DFT results

HCOOH* → COOH* + H* on Mo(110) precovered with 3.6 PF₃/nm², 1.12 nm² cell
functional: harmonic transition-state theory on r2SCAN+rVV10//rev-vdW-DF2
remark: the same calculation in rev-vdW-DF2 missed its lab check on clean surfaces' barriers
200 °C forward rate constant, log10(k/s⁻¹): 10.0
300 °C forward rate constant, log10(k/s⁻¹): 10.7
400 °C forward rate constant, log10(k/s⁻¹): 11.2
lg(k_rev/s⁻¹) at 300 °C, site-normalised, unit coverages: 5.6

the reaction Al(EtCp)Cl* → Al(EtCp)* + Cl* on Al-terminated NiAl(100)
functional: harmonic transition-state theory on rev-vdW-DF2
remark: this method missed its lab check on barriers; an adsorbate's ring lies on the surface, and has nearly left its metal
200 °C forward rate constant, log10(k/s⁻¹): 8.7
300 °C forward rate constant, log10(k/s⁻¹): 9.4
400 °C forward rate constant, log10(k/s⁻¹): 10.0
lg(k_rev/s⁻¹) at 300 °C, site-normalised, unit coverages: 8.3

surface reaction HCHO* → CH₂* + O* over Rh(111) in the presence of 1.9 adsorbed acac groups per nm², 1.57 nm² cell, acac: acetylacetonate
functional: harmonic transition-state theory on rev-vdW-DF2
remark: this method missed its lab check on clean surfaces' barriers
200 °C forward rate constant, log10(k/s⁻¹): 1.8
300 °C forward rate constant, log10(k/s⁻¹): 3.8
400 °C forward rate constant, log10(k/s⁻¹): 5.2
lg(k_rev/s⁻¹) at 300 °C, site-normalised, unit coverages: 1.3

the reaction Ru(C2H5)(Cp)* → Ru(C2H5)* + (Cp)* on Ru(10-11)
functional: harmonic transition-state theory on rev-vdW-DF2
remark: this method missed its lab check on barriers; an adsorbate's ring lies on the surface, and has nearly left its metal; the barrier may be too low, as DFT didn't follow the whole path
200 °C forward rate constant, log10(k/s⁻¹): 11.1
300 °C forward rate constant, log10(k/s⁻¹): 11.4
400 °C forward rate constant, log10(k/s⁻¹): 11.6

surface step CoH* + H* → Co* + H₂* on a CoSi₂(110) surface terminated by both Co and Si
functional: harmonic transition-state theory on rev-vdW-DF2
remark: this method missed its lab check on barriers; only an estimate, as no saddle converged
log10 k_fwd (s⁻¹ per site, unit coverages) at 200 °C: 9.5
log10 k_fwd (s⁻¹ per site, unit coverages) at 300 °C: 10.2
log10 k_fwd (s⁻¹ per site, unit coverages) at 400 °C: 10.6
lg(k_rev/s⁻¹) at 300 °C, site-normalised, unit coverages: 10.4

C54-TiSi₂(111) surface step SiH₃CH₃(a) → SiH₂CH₃(a) + H(a) (Si-terminated, 3.7 N(CH₃)₂/nm² preadsorbed), 1.36 nm² cell
functional: harmonic transition-state theory on rev-vdW-DF2
remark: this method missed its lab check on clean surfaces' barriers; the barrier may be too high, as the path starts above the reactants' lowest state; the layer rearranges into a higher form than its reference, and a lower one may exist
200 °C forward rate constant, log10(k/s⁻¹): 3.5
300 °C forward rate constant, log10(k/s⁻¹): 4.8
400 °C forward rate constant, log10(k/s⁻¹): 5.7
lg(k_rev/s⁻¹) at 300 °C, site-normalised, unit coverages: 5.3
log10 of the reactive sticking probability at 300 °C, assuming no blocking by the layer: -7.8

the reaction C2H4* → CH2CH* + H* on Si/Ti-terminated Ti5Si3(0001)
functional: harmonic transition-state theory on rev-vdW-DF2
remark: this method missed its lab check on barriers; the program warned about an electronic state
200 °C forward rate constant, log10(k/s⁻¹): 6.7
300 °C forward rate constant, log10(k/s⁻¹): 7.8
400 °C forward rate constant, log10(k/s⁻¹): 8.6
lg(k_rev/s⁻¹) at 300 °C, site-normalised, unit coverages: -2.7
log10 of the fraction of gas-phase collisions with the surface that lead to reaction at 300 °C: 0.0

surface reaction SiHCl₃_ad → SiCl₃_ad + H_ad on Si-terminated MoSi₂(112) (tetragonal phase) in the presence of 5.6 coadsorbed I per nm², 1.24 nm² cell
functional: harmonic transition-state theory on rev-vdW-DF2
remark: this method missed its lab check on clean surfaces' barriers; the surface itself rearranges; the barrier may be too high, as the path starts above the reactants' lowest state; the layer rearranges into a higher form than its reference, and a lower one may exist; the search may have missed a lower arrangement of the layer; may be too fast, as any rise to the separated fragments isn't counted
200 °C forward rate constant, log10(k/s⁻¹): -10.1
300 °C forward rate constant, log10(k/s⁻¹): -6.2
400 °C forward rate constant, log10(k/s⁻¹): -3.4